{"compound": "monoclinic Ra2BiTaO6", "space_group": "#12", "method": "r2SCAN shifted to the HSE06 gap", "onset of direct absorption at 1 per μm [eV]": 3.89, "calculated onset above band gap [eV]": 0.10, "onset of direct absorption at 10 per μm [eV]": 4.35, "direct absorption at 589 nm [per μm]": 0.00, "efficiency of an ideal solar cell 0.5 μm thick by direct absorption [%]": 0.1}
{"compound": "orthorhombic Cs2RbHgF5", "space_group": "#71", "method": "r2SCAN shifted to the HSE06 gap", "onset of direct absorption at 1 per μm [eV]": 5.80, "calculated onset above band gap [eV]": 1.55, "onset of direct absorption at 10 per μm [eV]": 5.95, "direct absorption at 589 nm [per μm]": 0.00, "efficiency of an ideal solar cell 0.5 μm thick by direct absorption [%]": 0.0}
{"compound": "triclinic C8H8N2O2S4Zn", "space_group": "#2", "method": "r2SCAN+rVV10 shifted to the HSE06 gap", "onset of direct absorption at 1 per μm [eV]": 3.90, "calculated onset above band gap [eV]": 0.05, "onset of direct absorption at 10 per μm [eV]": 3.94, "direct absorption at 589 nm [per μm]": 0.00, "efficiency of an ideal solar cell 0.5 μm thick by direct absorption [%]": 0.1}
{"compound": "Ni2PdF6", "space_group": "P-31m", "method": "r2SCAN+U shifted to the HSE06 gap", "onset of direct absorption at 1 per μm [eV]": 4.21, "calculated onset above band gap [eV]": 0.47, "onset of direct absorption at 10 per μm [eV]": 5.15, "direct absorption at 589 nm [per μm]": 0.00, "efficiency of an ideal solar cell 0.5 μm thick by direct absorption [%]": 0.0}
{"compound": "hexagonal Ba4Nd4Zn3PtO15", "space_group": "#186", "method": "r2SCAN shifted to the HSE06 gap", "remark": "4f levels left out", "onset of direct absorption at 1 per μm [eV]": 4.35, "calculated onset above band gap [eV]": 0.09, "onset of direct absorption at 10 per μm [eV]": 4.98, "direct absorption at 589 nm [per μm]": 0.00, "efficiency of an ideal solar cell 0.5 μm thick by direct absorption [%]": 0.0}
{"compound": "Li6TlNbO6", "space_group": "R-3m", "method": "r2SCAN shifted to the HSE06 gap", "onset of direct absorption at 1 per μm [eV]": 4.73, "calculated onset above band gap [eV]": 0.15, "onset of direct absorption at 10 per μm [eV]": 4.92, "direct absorption at 589 nm [per μm]": 0.00, "efficiency of an ideal solar cell 0.5 μm thick by direct absorption [%]": 0.0}
{"compound": "tetragonal Sr2ScHO3", "space_group": "#129", "method": "r2SCAN shifted to the HSE06 gap", "onset of direct absorption at 1 per μm [eV]": 5.16, "calculated onset above band gap [eV]": 0.33, "onset of direct absorption at 10 per μm [eV]": 5.72, "direct absorption at 589 nm [per μm]": 0.00, "efficiency of an ideal solar cell 0.5 μm thick by direct absorption [%]": 0.0}
{"compound": "tetragonal Sr5PoSe4", "space_group": "#87", "method": "r2SCAN+rVV10 shifted to the HSE06 gap", "onset of direct absorption at 1 per μm [eV]": 3.16, "calculated onset above band gap [eV]": 0.38, "onset of direct absorption at 10 per μm [eV]": 3.64, "direct absorption at 589 nm [per μm]": 0.00, "efficiency of an ideal solar cell 0.5 μm thick by direct absorption [%]": 3.0}
{"compound": "monoclinic BiICl2", "space_group": "#12", "method": "r2SCAN+rVV10 shifted to the HSE06 gap", "onset of direct absorption at 1 per μm [eV]": 3.50, "calculated onset above band gap [eV]": 0.15, "onset of direct absorption at 10 per μm [eV]": 3.81, "direct absorption at 589 nm [per μm]": 0.00, "efficiency of an ideal solar cell 0.5 μm thick by direct absorption [%]": 1.3}
{"compound": "rhombohedral platinum dioxide (PtO2)", "space_group": "#166", "method": "r2SCAN+rVV10 shifted to the HSE06 gap", "onset of direct absorption at 1 per μm [eV]": 3.65, "calculated onset above band gap [eV]": 0.60, "onset of direct absorption at 10 per μm [eV]": 3.82, "direct absorption at 589 nm [per μm]": 0.00, "efficiency of an ideal solar cell 0.5 μm thick by direct absorption [%]": 0.6}
{"compound": "triclinic K2Al2O(PO4)2", "space_group": "#2", "method": "r2SCAN shifted to the HSE06 gap", "onset of direct absorption at 1 per μm [eV]": 7.53, "calculated onset above band gap [eV]": 0.88, "onset of direct absorption at 10 per μm [eV]": 8.69, "direct absorption at 589 nm [per μm]": 0.00, "efficiency of an ideal solar cell 0.5 μm thick by direct absorption [%]": 0.0}
{"compound": "monoclinic niobium pentoxide (Nb2O5)", "space_group": "#11", "method": "r2SCAN+rVV10 shifted to the HSE06 gap", "onset of direct absorption at 1 per μm [eV]": 4.38, "calculated onset above band gap [eV]": 0.29, "onset of direct absorption at 10 per μm [eV]": 4.87, "direct absorption at 589 nm [per μm]": 0.00, "efficiency of an ideal solar cell 0.5 μm thick by direct absorption [%]": 0.0}
{"compound": "tetragonal CsTl2MnCl5", "space_group": "#140", "method": "r2SCAN+U+rVV10 shifted to the HSE06 gap", "onset of direct absorption at 1 per μm [eV]": 4.41, "calculated onset above band gap [eV]": 0.09, "onset of direct absorption at 10 per μm [eV]": 4.97, "direct absorption at 589 nm [per μm]": 0.00, "efficiency of an ideal solar cell 0.5 μm thick by direct absorption [%]": 0.0}
{"compound": "tetragonal magnesium antimonate (MgSb2O6)", "space_group": "#136", "method": "r2SCAN shifted to the HSE06 gap", "onset of direct absorption at 1 per μm [eV]": 3.97, "calculated onset above band gap [eV]": 0.77, "onset of direct absorption at 10 per μm [eV]": 5.08, "direct absorption at 589 nm [per μm]": 0.00, "efficiency of an ideal solar cell 0.5 μm thick by direct absorption [%]": 0.1}
{"compound": "triclinic CdV2(P2O7)2", "space_group": "#2", "method": "r2SCAN+U shifted to the HSE06 gap", "onset of direct absorption at 1 per μm [eV]": 3.17, "calculated onset above band gap [eV]": 0.12, "onset of direct absorption at 10 per μm [eV]": 5.23, "direct absorption at 589 nm [per μm]": 0.00, "efficiency of an ideal solar cell 0.5 μm thick by direct absorption [%]": 1.9}
{"compound": "monoclinic CaLa2HfO6", "space_group": "#14", "method": "r2SCAN shifted to the HSE06 gap", "onset of direct absorption at 1 per μm [eV]": 6.49, "calculated onset above band gap [eV]": 0.13, "onset of direct absorption at 10 per μm [eV]": 6.71, "direct absorption at 589 nm [per μm]": 0.00, "efficiency of an ideal solar cell 0.5 μm thick by direct absorption [%]": 0.0}
{"compound": "monoclinic MgSbF5", "space_group": "#14", "method": "r2SCAN shifted to the HSE06 gap", "onset of direct absorption at 1 per μm [eV]": 6.20, "calculated onset above band gap [eV]": 0.60, "onset of direct absorption at 10 per μm [eV]": 6.46, "direct absorption at 589 nm [per μm]": 0.00, "efficiency of an ideal solar cell 0.5 μm thick by direct absorption [%]": 0.0}
{"compound": "orthorhombic BaYb2NiO5", "space_group": "#71", "method": "r2SCAN+U shifted to the HSE06 gap", "onset of direct absorption at 1 per μm [eV]": 3.62, "calculated onset above band gap [eV]": 0.04, "onset of direct absorption at 10 per μm [eV]": 3.67, "direct absorption at 589 nm [per μm]": 0.00, "efficiency of an ideal solar cell 0.5 μm thick by direct absorption [%]": 0.8}
{"compound": "K3Ge(OH)S3·H2O", "space_group": "P-1", "method": "r2SCAN shifted to the HSE06 gap", "onset of direct absorption at 1 per μm [eV]": 4.63, "calculated onset above band gap [eV]": 0.35, "onset of direct absorption at 10 per μm [eV]": 5.07, "direct absorption at 589 nm [per μm]": 0.00, "efficiency of an ideal solar cell 0.5 μm thick by direct absorption [%]": 0.0}
{"compound": "triclinic MnMo2O8", "space_group": "#2", "method": "r2SCAN+U+rVV10 shifted to the HSE06 gap", "onset of direct absorption at 1 per μm [eV]": 3.61, "calculated onset above band gap [eV]": 0.27, "onset of direct absorption at 10 per μm [eV]": 3.83, "direct absorption at 589 nm [per μm]": 0.00, "efficiency of an ideal solar cell 0.5 μm thick by direct absorption [%]": 1.0}
{"compound": "monoclinic K3Er(SO4)3", "space_group": "#7", "method": "r2SCAN shifted to the HSE06 gap", "remark": "4f levels left out", "onset of direct absorption at 1 per μm [eV]": 7.93, "calculated onset above band gap [eV]": 0.65, "onset of direct absorption at 10 per μm [eV]": 8.43, "direct absorption at 589 nm [per μm]": 0.00, "efficiency of an ideal solar cell 0.5 μm thick by direct absorption [%]": 0.0}
{"compound": "rhombohedral K4MgCl6", "space_group": "#167", "method": "r2SCAN+rVV10 shifted to the HSE06 gap", "onset of direct absorption at 1 per μm [eV]": 6.54, "calculated onset above band gap [eV]": 0.05, "onset of direct absorption at 10 per μm [eV]": 7.29, "direct absorption at 589 nm [per μm]": 0.00, "efficiency of an ideal solar cell 0.5 μm thick by direct absorption [%]": 0.0}
{"compound": "monoclinic C10H20O2", "space_group": "#4", "method": "r2SCAN+rVV10 shifted to the HSE06 gap", "onset of direct absorption at 1 per μm [eV]": 7.22, "calculated onset above band gap [eV]": 0.01, "onset of direct absorption at 10 per μm [eV]": 8.20, "direct absorption at 589 nm [per μm]": 0.00, "efficiency of an ideal solar cell 0.5 μm thick by direct absorption [%]": 0.0}
{"compound": "C14H9ClN2O2", "space_group": "P21", "method": "r2SCAN+rVV10 shifted to the HSE06 gap", "onset of direct absorption at 1 per μm [eV]": 3.88, "calculated onset above band gap [eV]": 0.06, "onset of direct absorption at 10 per μm [eV]": 3.89, "direct absorption at 589 nm [per μm]": 0.00, "efficiency of an ideal solar cell 0.5 μm thick by direct absorption [%]": 0.1}
{"compound": "C28H28N2O4", "space_group": "P-1", "method": "r2SCAN+rVV10 shifted to the HSE06 gap", "onset of direct absorption at 1 per μm [eV]": 3.40, "calculated onset above band gap [eV]": 0.02, "onset of direct absorption at 10 per μm [eV]": 3.45, "direct absorption at 589 nm [per μm]": 0.00, "efficiency of an ideal solar cell 0.5 μm thick by direct absorption [%]": 1.6}
{"compound": "tetragonal Fr2ScF5", "space_group": "#123", "method": "r2SCAN shifted to the HSE06 gap+SOC", "onset of direct absorption at 1 per μm [eV]": 7.75, "calculated onset above band gap [eV]": 0.07, "onset of direct absorption at 10 per μm [eV]": 8.60, "direct absorption at 589 nm [per μm]": 0.00, "efficiency of an ideal solar cell 0.5 μm thick by direct absorption [%]": 0.0}
{"compound": "rhombohedral BaSrIn2Cl6", "space_group": "#146", "method": "r2SCAN+rVV10 shifted to the HSE06 gap", "onset of direct absorption at 1 per μm [eV]": 4.18, "calculated onset above band gap [eV]": 0.19, "onset of direct absorption at 10 per μm [eV]": 4.33, "direct absorption at 589 nm [per μm]": 0.00, "efficiency of an ideal solar cell 0.5 μm thick by direct absorption [%]": 0.0}
{"compound": "hexagonal LaAg3(CN)6·3H2O", "space_group": "#193", "method": "r2SCAN+rVV10 shifted to the HSE06 gap", "onset of direct absorption at 1 per μm [eV]": 3.25, "calculated onset above band gap [eV]": 0.01, "onset of direct absorption at 10 per μm [eV]": 3.32, "direct absorption at 589 nm [per μm]": 0.00, "efficiency of an ideal solar cell 0.5 μm thick by direct absorption [%]": 2.6}
{"compound": "monoclinic C9H3N3", "space_group": "#4", "method": "r2SCAN+rVV10 shifted to the HSE06 gap", "onset of direct absorption at 1 per μm [eV]": 4.53, "calculated onset above band gap [eV]": 0.02, "onset of direct absorption at 10 per μm [eV]": 4.60, "direct absorption at 589 nm [per μm]": 0.00, "efficiency of an ideal solar cell 0.5 μm thick by direct absorption [%]": 0.0}
{"compound": "orthorhombic KPbIF2", "space_group": "#63", "method": "r2SCAN shifted to the HSE06 gap+SOC", "onset of direct absorption at 1 per μm [eV]": 3.76, "calculated onset above band gap [eV]": 0.15, "onset of direct absorption at 10 per μm [eV]": 3.99, "direct absorption at 589 nm [per μm]": 0.00, "efficiency of an ideal solar cell 0.5 μm thick by direct absorption [%]": 0.4}
{"compound": "orthorhombic BN2H7", "space_group": "#60", "method": "r2SCAN+rVV10 shifted to the HSE06 gap", "onset of direct absorption at 1 per μm [eV]": 7.73, "calculated onset above band gap [eV]": 0.44, "onset of direct absorption at 10 per μm [eV]": 8.14, "direct absorption at 589 nm [per μm]": 0.00, "efficiency of an ideal solar cell 0.5 μm thick by direct absorption [%]": 0.0}
{"compound": "monoclinic BaTeF6", "space_group": "#14", "method": "r2SCAN shifted to the HSE06 gap", "onset of direct absorption at 1 per μm [eV]": 6.68, "calculated onset above band gap [eV]": 0.02, "onset of direct absorption at 10 per μm [eV]": 6.74, "direct absorption at 589 nm [per μm]": 0.00, "efficiency of an ideal solar cell 0.5 μm thick by direct absorption [%]": 0.0}